Simulation summary

| Crystal | Symmetry | System | Method | Remark | Result |
|---|---|---|---|---|---|
| Zr5Sb3As | P6_3/mcm | substitutional In impurity at the Sb site (In_Sb), substitution level 1/12 | r2SCAN+SOC | - | density of states within about 0.4 eV of the Fermi level 0.501 states/eV per atom |
| ilmenite-type ZnGeO3 | R-3 | substitutional Nb impurity at the Ge site (Nb_Ge), 12.5% Nb doping | B3LYP | - | calculated widest gap near the Fermi level 3.356 eV; calculated gap between filled and empty levels 1.060 eV; net spin moment of the cell 1 μB; largest spin moment on one atom 0.554 μB |
| CaPd3S4 | Pm-3n | - | LAK | - | calculated gap between filled and empty levels 0.000 eV |
| ZrSb | Cmcm | (010) surface plane, d_slab = 10.4 Å | DFT (LDA) | - | density of states within about 0.2 eV of the Fermi level 0.761 states/eV per atom |
| SrLiAgAlSe4 | C2 | - | DFT-PBEsol | - | volume 23.6 Å³ per atom |
| CsMg2Zn2As3 | Pmmm | - | optB88-vdW | - | calculated widest gap near the Fermi level 0.705 eV; calculated gap between filled and empty levels 0.705 eV |
| AgIn3As2Te2 | P-4m2 | Tl substituting for In (next to 2 As and 2 Te), 1 in 12 | DFT-PBEsol | - | substitution energy 0.67 eV |
| MgCo3Al2 | P4/mmm | - | DFT-r2SCAN | - | calculated band gap 0.00 eV |
| PtAgCu6 | P4/mmm | Au substituting for Ag, 1 in 4 | DFT-r2SCAN | - | lattice constant a 3.710 Å; lattice constant c 7.392 Å; mean distance from the doped site to its 12 nearest neighbours 2.636 Å; change in volume per atom 0.070 % |
| BeCd3HgS5 | P1 | - | DFT-PBEsol | - | volume 22.2 Å³ per atom |
| YWC2 | Pnma | (110) surface plane, d_slab = 7.2 Å | mTASK | - | density of states within about 0.2 eV of the Fermi level 0.318 states/eV per atom |
| SrMg6Zn4 | P-6m2 | substitutional Pb impurity at the Mg site (Pb_Mg) (12-fold site), substitution level 1/18 | r2SCAN+SOC | doubtful: it includes the strain energy of another functional's geometry | substitution energy 0.03 eV |
| V2W | - | (10-10) film, about 11 Å thick ({211} on the underlying cubic axes), with Nb for the outermost V | MS-PBEl | - | density of states within about 0.2 eV of the Fermi level 1.132 states/eV per atom |
| RbCdBiBrCl5 | P1 | - | DD-r2SCANH | - | calculated band gap 6.27 eV |
| Sn3S4Se2 | C2/m | 2D sheet, 2 monolayers | r2SCAN+D3(BJ) | - | mean distance to the nearest neighbour 2.593 Å; height between the outermost atoms 9.368 Å; mean spacing of the layers 6.099 Å |
| LaRuSbO6 | P312 | - | r2SCAN+rVV10 | - | largest spin moment on one atom 1.302 μB |
| KBaCoH6 | F-43m | neutral K vacancy (V_K), cell size N_atoms = 36 | DFT-r2SCAN | - | net spin moment of the cell 1 μB; largest spin moment on one atom 0.250 μB |
| PtTa2Te2Se4 | C2/m | - | optPBE-vdW | doubtful: it includes the strain energy of another functional's geometry | energy of mixing from PtTa2Se6 and PtTa2Te6 in the C2/m structure -6.966 meV/atom |
| Pb2CdO2I2 | C2/m | 2D sheet, 2 monolayers | rVV10 | - | hole mass (harmonic mean over directions) 1.195 m_e |
| AuAl | Pnma | - | r2SCAN+SOC | - | volume 17.1 Å³ per atom |
| Ta5Ru6Cu | Immm | - | PET-OMat-S (machine-learned potential) | - | bulk modulus 238 GPa |
| PtNiGa | C2/m | (110) surface plane, d_slab = 10.2 Å | DFT-HSE06 | - | calculated band gap 0.00 eV |
| L12 TaCo3 | Pm-3m | Be substituting for Co, 16.7% Be | r2SCAN+SOC | - | density of states within about 0.4 eV of the Fermi level 0.484 states/eV per atom |
| V2CS | R-3m | P substituting for S, 1 in 7 | DFT (LDA) | - | density of states within about 0.4 eV of the Fermi level 0.672 states/eV per atom |